Simulation summary

Within r²SCAN, Fe4Sn3 in I4/mmm is found to have an E_f of 0.20 eV per atom.

Within MACE-MPA-0 (machine-learned potential), BaLaAgO4 in I4mm is found to have an E_f of -2.09 eV per atom.

Within PET-OMAD-S (machine-learned potential), HgMg4Se4Te in Imm2 is found to have an E_f of -0.92 eV per atom.

TaIr2Cu in I4/mmm was studied in r²SCAN, where its E_f equals -0.49 eV per atom.

Within AM05, Mg2NbPd3 in P4/mmm is found to have an E_f of -0.54 eV per atom.

Within LDA, Cs2RbBr3 in P-3m1 is found to have an E_f of -2.21 eV per atom.

Within r²SCAN, Ti2Ru3 in I4/mmm is found to have an E_f of -0.52 eV per atom.

CaZn2AlSi in I-4m2 was studied in PBEsol, where its E_f equals -0.29 eV per atom.

Within r2SCAN+SOC, BePb4SSe4 in R3m is found to have an E_f of -0.44 eV per atom.

Within PBEsol, SrTiN2 in P4/nmm is found to have an E_f of -1.53 eV per atom.

Within HSE06, MoRuHg in I4mm is found to have an E_f of 0.26 eV per atom.

Co3Ga2Ge in Cmmm was studied in PBEsol, where its E_f equals -0.27 eV per atom.